Computed values

HSE06 on r2SCAN geometries gives an O atom (bonded to 2 In and 2 Ga at 1.91 to 2.28 Å) in amorphous In-Ga-Zn oxide (In:Ga:Zn = 3:1:2) (defect-free, quenched sample 2) (remark: such values missed their lab check; a learned potential made the glass) a NQCC C_Q for ¹⁷O of -2.61 MHz.
DFT (r2SCAN) gives an O atom (bonded to 1 In, 1 Ga and 1 Zn at 1.87 to 2.04 Å) in InGaZnO4 (amorphous, quench rate = 3 K/ps) (defect-free, quenched sample 2) (remark: such values missed their lab check; a learned potential made the glass) a NQCC C_Q for ¹⁷O of 5.73 MHz and an EFG tensor asymmetry of 0.27.
DFT (r2SCAN) predicts that an O atom (bonded to 1 In, 1 Ga and 2 Zn; 3.79 Å from the defect) at an O vacancy (charge +2; the missing O was bonded to 2 In and 2 Zn; nearest metals Zn at 2.0 Å, In at 2.4 Å, In at 2.4 Å, Zn at 3.0 Å and Ga at 3.4 Å) in In-Ga-Zn oxide (amorphous, 1:1:2 metal atomic ratio) (remark: such values missed their lab check; a learned potential made the glass; includes a lasting rearrangement of the glass; the sign means little, as η is near 1) has a NQCC C_Q for ¹⁷O of 3.68 MHz and an EFG tensor asymmetry of 0.93.
HSE06 on r2SCAN geometries gives an O atom (bonded to 2 Ga and 2 Zn; to 1 Ga and 2 Zn without the defect; 2.84 Å from the defect) at interstitial H (charge -1; as H on metal; nearest metals Ga at 1.5 Å, Zn at 2.2 Å, Zn at 2.3 Å, Zn at 2.9 Å and Zn at 3.4 Å) in amorphous GaZnO_x (Ga/Zn = 1/2) (remark: such values missed their lab check; a learned potential made the glass; usually not the lowest form at this charge) a NQCC C_Q for ¹⁷O of 3.13 MHz.
DFT (r2SCAN) predicts that an O atom (bonded to 3 Ga; 2.60 Å from the defect) at an O vacancy holding two H (charge 0; as two H on metals; the missing O was bonded to 3 Ga; nearest metals Ga at 1.8 Å, Ga at 1.8 Å, Ga at 2.5 Å, Ga at 3.1 Å and Ga at 3.5 Å) in amorphous Ga2O3 (remark: such values missed their lab check; a learned potential made the glass) has a NQCC C_Q for ¹⁷O of 6.43 MHz and an EFG tensor asymmetry of 0.34.
HSE06 on r2SCAN geometries gives an O atom (bonded to 4 Zn; 3.68 Å from the defect) at interstitial H (charge +1; as a hydroxyl; nearest metals Zn at 2.5 Å, In at 2.6 Å, Zn at 2.6 Å, Zn at 2.6 Å and Zn at 2.6 Å) in amorphous InZnO_x (In/Zn = 1/3) (remark: such values missed their lab check; a learned potential made the glass) a NQCC C_Q for ¹⁷O of 5.34 MHz.
DFT (r2SCAN) gives an O atom (bonded to 3 Ga; 3.10 Å from the defect) at interstitial H (charge +1; as a hydroxyl; nearest metals Ga at 2.4 Å, Ga at 2.5 Å, In at 2.7 Å, Ga at 2.8 Å and Ga at 3.0 Å) in amorphous InGaO_x (In/Ga = 1/5) (remark: such values missed their lab check; a learned potential made the glass) a NQCC C_Q for ¹⁷O of 5.94 MHz and an EFG tensor asymmetry of 0.42.
LAK on r2SCAN geometries predicts that an O atom (bonded to 1 Ga and 2 Zn; 1.99 Å from the defect) at interstitial H (charge +1; as a hydroxyl; nearest metals Zn at 2.6 Å, Ga at 2.7 Å, Zn at 2.8 Å, Zn at 2.8 Å and In at 2.9 Å) in In-Ga-Zn oxide (amorphous, 5:1:6 metal atomic ratio) (remark: such values missed their lab check; a learned potential made the glass) has a NQCC C_Q for ¹⁷O of -2.56 MHz.